Calculated properties

Compound & Space group & System & Method & Remark & Surface energy [J/m2] \\
\hline
AgAl$_{6}$ & C2/m & (100)-oriented surface, d$_{slab}$ = 4.3 Å & DFT (PBE) & doubtful: it includes the strain energy of another functional's geometry & 1.0 \\